KNaNbOF5 in P4/nmm, neutral Na vacancy, 36-atom cell, from the pure elements
functional: BLYP
remark: doubtful: it includes the strain energy of another functional's geometry
formation energy E_f: 6.63 eV

shandite Ni₃Pb₂S₂, neutral S-site vacancy (V_S), 28-atom cell, from the pure elements
functional: HSE
remark: doubtful: it includes the strain energy of another functional's geometry
formation energy E_f: 3.01 eV

CsAlCl4 in Pnma, neutral Cl vacancy (site 1 of 3), 24-atom cell, from the pure elements
functional: GGA-PBEsol
formation energy E_f: 3.86 eV

FePt₃ in No. 194, neutral Fe-site vacancy (V_Fe), 24-atom cell, Pt-rich
functional: r²SCAN
formation energy E_f: 0.88 eV

Zr₃S₄Te₂ in No. 156, neutral Zr-site vacancy (V_Zr) (site 3 of 3), 36-atom cell, from the pure elements
functional: r2SCAN+D3(BJ)
remark: doubtful: the cell, or its vacuum, may be too small for this result
formation energy E_f: 5.28 eV

Y₆TaNbO₁₄ in No. 12, neutral native Nb interstitial (Nbᵢ), 44-atom cell, from the pure elements
functional: r²SCAN
formation energy E_f: 3.28 eV

Ga₄N₃As in No. 31, neutral Ga-site vacancy (V_Ga) (site 2 of 4), 32-atom cell, from the pure elements
functional: SG4
remark: doubtful: it includes the strain energy of another functional's geometry
formation energy E_f: 4.26 eV

VWMoMn in No. 216, neutral W antisite on the Mn site (W_Mn), 32-atom cell, from the pure elements
functional: SOGGA
remark: doubtful: the cells may be in different spin or electronic states, so their differences needn't come from the stated change
formation energy E_f: 0.28 eV

TaWGe₂Si₂ in No. 123, neutral Ge-site vacancy (V_Ge), 24-atom cell, from the pure elements
functional: PET-MAD-S 1.6 (machine-learned potential)
formation energy E_f: 1.63 eV

PtNi₂Ga in No. 119, neutral Pt antisite on the Ni site (Pt_Ni) (site 2 of 2), 32-atom cell, from the pure elements
functional: r2SCAN+rVV10
formation energy E_f: 0.26 eV

TaIr₂Cu in No. 139, neutral Ta antisite on the Cu site (Ta_Cu), 32-atom cell, from the pure elements
functional: r2SCAN+rVV10
formation energy E_f: -0.87 eV

RbLiCdS₂ in No. 12, neutral Li-site vacancy (V_Li), 30-atom cell, from the pure elements
functional: rSCAN
remark: doubtful: it includes the strain energy of another functional's geometry
formation energy E_f: 3.57 eV

Au₄AgCu₂ in No. 55, neutral Cu antisite on the Au site (Cu_Au) (11-fold site), 28-atom cell, from the pure elements
functional: HSE
remark: doubtful: it includes the strain energy of another functional's geometry
formation energy E_f: 0.19 eV

AuAg₂ in No. 139, neutral Ag antisite on the Au site (Ag_Au), 27-atom cell, Au-rich
functional: PET-MAD-S 1.6 (machine-learned potential)
formation energy E_f: 0.11 eV

ordered GaTe₀.₃₇₅Se₀.₆₂₅ in No. 8, neutral Se-site vacancy (V_Se) (site 3 of 5), 32-atom cell, from the pure elements
functional: r2SCAN+D3(BJ)
formation energy E_f: 3.41 eV

HfZrGe₂O₈ in No. 6, neutral O-site vacancy (V_O) (site 6 of 8), 24-atom cell, from the pure elements
functional: LAK
remark: doubtful: it includes the strain energy of another functional's geometry
formation energy E_f: 5.06 eV

Cd₄Zn₃S₄Se₃ in No. 160, neutral Cd-site vacancy (V_Cd) (site 1 of 4), 42-atom cell, from the pure elements
functional: LDA
remark: doubtful: it includes the strain energy of another functional's geometry
formation energy E_f: 3.95 eV

Ta₄Cr₃ in No. 191, neutral Ta-site vacancy (V_Ta) (15-fold site), 28-atom cell, Cr-rich
functional: r²SCAN
formation energy E_f: 4.89 eV

La₂ZnVO₆ in No. 148, neutral La-site vacancy (v_La), 30-atom cell, from the pure elements
functional: r²SCAN
formation energy E_f: 7.19 eV

Ca₂MnWN₄ in No. 31, neutral N-site vacancy (V_N) (site 2 of 3), 32-atom cell, from the pure elements
functional: r2SCAN+rVV10
remark: doubtful: it includes the strain energy of another functional's geometry
formation energy E_f: 3.35 eV

Pt3Ag2 in P1, neutral Ag vacancy (site 2 of 4), 30-atom cell, Pt-rich
functional: HSE
remark: doubtful: it includes the strain energy of another functional's geometry
formation energy E_f: 1.20 eV

Cu₁₄ZnIn in No. 123, neutral H interstitial (Hᵢ), 32-atom cell, from the pure elements
functional: GAM
remark: doubtful: it includes the strain energy of another functional's geometry
formation energy E_f: 0.59 eV

La₂Ni₄AgP₃ in No. 115, neutral Ag antisite on the Ni site (Ag_Ni) (site 3 of 3), 30-atom cell, from the pure elements
functional: r²SCAN
remark: doubtful: it includes the strain energy of another functional's geometry
formation energy E_f: 1.40 eV

InGa4Al2As7 in R3m, neutral Al-on-Ga antisite (site 4 of 4), 42-atom cell, from the pure elements
functional: SevenNet-0 (machine-learned potential)
formation energy E_f: -0.37 eV

MoTlOI₄ in No. 1, neutral I antisite on the Tl site (I_Tl), 28-atom cell, from the pure elements
functional: rVV10
remark: not the ground state
formation energy E_f: 1.39 eV

LaPdAgSn₂ in No. 129, neutral Sn-site vacancy (V_Sn) (4-fold site), 30-atom cell, from the pure elements
functional: r²SCAN
formation energy E_f: 1.80 eV

Hf5Al11 in P4mm, neutral Al vacancy (site 4 of 7), 32-atom cell, Hf-rich
functional: HSE
remark: doubtful: it includes the strain energy of another functional's geometry
formation energy E_f: 1.25 eV

CdHg2Zn3Te6 in Cm, neutral Cd-on-Hg antisite (site 2 of 2), 36-atom cell, from the pure elements
functional: HSE
formation energy E_f: -0.64 eV

Sr₂LaSbO₆ in No. 14, neutral Sb-site vacancy (V_Sb), 40-atom cell, from the pure elements
functional: HSE
remark: doubtful: it includes the strain energy of another functional's geometry
formation energy E_f: 14.46 eV

CoNiGe in No. 26, neutral Ni-site vacancy (V_Ni) (next to 4 Co, 5 Ge and 4 Ni), 24-atom cell, from the pure elements
functional: SevenNet-l3i5 (machine-learned potential)
formation energy E_f: 0.74 eV

Zr₂O in No. 149, neutral O-site vacancy (V_O) (site 3 of 5), 36-atom cell, Zr-rich
functional: SevenNet-l3i5 (machine-learned potential)
formation energy E_f: -0.59 eV

Ag₃As₂O₈ in No. 2, neutral Ag-site vacancy (V_Ag) (5-fold site), 26-atom cell, from the pure elements
functional: PET-OMAD-S (machine-learned potential)
formation energy E_f: 1.44 eV